DFT results

We ran r2SCAN on HSE06 geometries on the point defect W_Hf in polar orthorhombic HfO₂ (Pca2₁, #29) (charge -1, spin 3/2, about C1 symmetry, nucleus: O with 3 Hf at 2.10 to 2.23 Å and 1 W at 2.23 Å, 2.23 Å from the atom with the most spin) (remark: the electron may be partly the host's own; in a test radical the isotropic part was over 25% off the all-electron value) and found that its isotropic hyperfine interaction with the oxygen-17 nucleus is -6.84 MHz and its A_dip(¹⁷O) (A∥ = A_iso + 2A_dip) is 1.28 MHz.
When the point defect Os_Al in alpha-Al₂O₃ (charge -2, spin 1/2, about C1 symmetry, nucleus: O with 3 Al at 1.75 to 1.86 Å and 1 Os at 2.28 Å, 2.28 Å from the atom with the most spin) is calculated with DD-PBE0 on HSE06 geometries (remark: this charge is never the stable one), the isotropic hyperfine interaction with the oxygen-17 nucleus is -108 MHz, the A_dip(¹⁷O) (A∥ = A_iso + 2A_dip) is -12.1 MHz, the ¹⁷O C_Q is 2.36 MHz and the N↑ − N↓ in the atom's Voronoi cell is 0.087 electrons.
We ran DD-PBE0 on HSE06 geometries on Hᵢ-W_Hf in HfZrO₄ (Pc, #7) (polar orthorhombic phase, Hf and Zr in alternate (001) planes, charge -2, spin 1/2, about C1 symmetry, nucleus: O with 2 Zr at 2.03 to 2.15 Å and 1 Hf at 2.12 Å, 3.25 Å from the atom with the most spin) and found that its isotropic hyperfine interaction with the oxygen-17 nucleus is -6.41 MHz, its A_dip(¹⁷O) (A∥ = A_iso + 2A_dip) is -1.54 MHz, its ¹⁷O C_Q is 1.80 MHz and its N↑ − N↓ in the atom's Voronoi cell is 0.014 electrons.
When Ca on Zr's site next to Ta on Zr's site in monoclinic ZrO2 (P21/c) (charge -2, spin 1/2, about C1 symmetry, nucleus: O with 1 Zr at 1.98 Å, 1 Ta at 2.00 Å and 1 Ca at 2.35 Å, 2.0 Å from the atom with the most spin) is calculated with DD-PBE0 on HSE06 geometries, the isotropic hyperfine interaction with the oxygen-17 nucleus is 6.00 MHz, the A_dip(¹⁷O) (A∥ = A_iso + 2A_dip) is -2.12 MHz and the N↑ − N↓ in the atom's Voronoi cell is 0.033 electrons.
We ran PBEsol on HSE06 geometries on Liᵢ-Fe_Ga in β-Ga₂O₃ (charge +1, spin 5/2, on the Ga site with 6 O at a mean 2.00 Å, about C1 symmetry, nucleus: O with 3 Ga at 1.87 to 2.08 Å and 1 Fe at 2.11 Å, 2.11 Å from the atom with the most spin) and found that its isotropic hyperfine interaction with the oxygen-17 nucleus is -10.2 MHz, its A_dip(¹⁷O) (A∥ = A_iso + 2A_dip) is -2.88 MHz, its ¹⁷O C_Q is -2.49 MHz and its N↑ − N↓ in the atom's Voronoi cell is 0.096 electrons.